{"formula": "Hg6SeS2Te3", "sg": "P31m, trigonal", "xc": "PBEsol", "remark": "without LO-TO splitting", "top optical phonon [cm⁻¹]": 249}